Simulation summary

- monoclinic IGZO (space group P2/m, #10), Ga-site Cr, cation-ordered structure, total magnetic moment 2 μB for q = +1 and 3 μB for q = 0: r2SCAN + one-dimensional multiphonon theory with HSE06 coupling (remark: other routes probably dominate; depends on where the coupling is taken; such values missed their lab check badly, and real capture can be far faster) direct multiphonon electron capture cross-section at room temperature, charge state +1 3e-19 cm²